1. CoNiAg2 in P-6m2: EAM (force field) Hill shear modulus 40.61 GPa, Young's modulus (Voigt–Reuss–Hill average) 110.7 GPa, elastic constant C11 200.8 GPa, elastic constant C12 120.0 GPa, elastic constant C13 92.15 GPa, elastic constant C33 201.4 GPa
2. PtTi7 in Fm-3m: EAM (force field) Hill shear modulus 32.46 GPa, Young's modulus (Voigt–Reuss–Hill average) 88.54 GPa, elastic constant C11 127.8 GPa, elastic constant C12 98.92 GPa, elastic constant C44 55.32 GPa, isotropic Poisson ratio (VRH) 0.364